DFT results

compound  symmetry  case  functional  remark  result
Si(001)-(2×1):H surface (termination intact outside the sites involved)  -  band of the bend of CH bonded to C and Si (the higher in wavenumber of 2 such; one mode per cell) at the reacting site after the step C2H2(g) → C2H2* (at the two atoms of one dimer (bare Si and bare Si)), supercell cross-section 2.4 nm²  PBEsol  the product may have lower forms  wave number (harmonic) 1194 cm⁻¹
clean AlSb(110) surface  -  reaction In(CH3)3(g) → In(CH3)2* + CH3* (dissociative adsorption; In(CH3)2 goes to the Sb atom and CH3 to the Al atom) at two bonded surface atoms (bare Al and bare Sb), periodic surface cell, 1.61 nm²  HSE06-D3(BJ)//r2SCAN+rVV10  not checked against measurements  energy change on going from the separated reactants to the product -2.25 eV
Si2Cl6* splitting into 2 SiCl3* on Si-terminated TaSi2(10-12) precovered with 7.9 Cl per nm²  -  cell cross-section 1.53 nm^2  r2SCAN+rVV10//rev-vdW-DF2  the same calculation in rev-vdW-DF2 missed its lab check on clean surfaces' barriers; the surface itself rearranges; the layer rearranges into a lower form than its reference; an adsorbed state may be short-lived; the barrier may be too high, as the path starts above the reactants' lowest state; counts from the reactant's rearranged layer; the top may be too high, as its layer is in a higher form than the reactant's; may include a further rebuilding of the surface; DFT didn't follow the whole path  transition-state energy relative to the adsorbed reactant 2.98 eV
an extra Ir atom in amorphous GeS2  -  charge 0, mean over cells' lowest sites  r²SCAN  this method missed its lab check; a learned potential made the glass; the guest binds to a flaw of the glass in some cells  nearest-neighbour distance from Ir 2.31 Å
reaction Rh(hfac)(CO)2* → Rh(CF3C(O)CC(CF3)O)(CO)2* + H* on Rh(111) precovered with 0.6 hfac per nm²  -  1.57 nm² cell, hfac: hexafluoroacetylacetonate  harmonic transition-state theory on RPBE//rev-vdW-DF2  may be too fast, as any rise to the separated fragments isn't counted  log10 kf(200 °C) in s⁻¹ 3.1; log10 kf(300 °C) in s⁻¹ 5.0; log10 kf(400 °C) in s⁻¹ 6.3; log10 of the unblocked reaction probability per gas-surface encounter at 300 °C (no blocking by the layer) -15.3
metal-insulator-metal stack (monoclinic HfO2(001), Ti3AlC(001) electrodes)  -  C atom (bonded to 5 Ti at 2.02 to 2.12 Å and 1 La at 2.60 Å; bonded to the added La; 2.1 Å into the electrode from the electrode's outer plane) at La on Ti's site (0.5 Å outside the electrode's outer plane) in a stack  r2SCAN ΔSCF  atoms' shifts narrowly missed their lab check; one small model of the interface; atoms move off their sites; the stack's own moments are left out  defect-induced shift in the C 1s binding energy of the same atom -0.16 eV
nitrogen dangling bond with three Ga neighbours plus an added F atom, near the interface of a HfO2 on GaN(0001) stack  -  HfO2/GaN interface 2, nitrogen-polar (000-1) orientation of the GaN, 1.2 Å into the GaN  HSE06  one site in one model; the passivant doesn't stay bonded at the defect; the defect moves or rebonds away from this site; this method missed its lab check  isotropic 14N hyperfine splitting constant of the atom bearing the most spin density, in the -1 charge state 36.2 MHz
hexagonal lanthana  P-3m1  Sr_{La}–Y_{La} pair, charge 0, spin 1/2, about C1 symmetry, nucleus: O with 1 Y at 2.42 Å, 1 O at 2.49 Å, 3 La at 2.66 to 2.93 Å and 1 Sr at 2.72 Å, with the most spin  DD-PBE0 on HSE06 geometries  a lower, rearranged state exists  isotropic ¹⁷O HFCC -45.4 MHz; anisotropic part b of the ¹⁷O hyperfine interaction (A∥ = a_iso + 2b) -88.4 MHz; CQ(¹⁷O) -10.6 MHz; net spin within the atom's Voronoi cell 0.593 electrons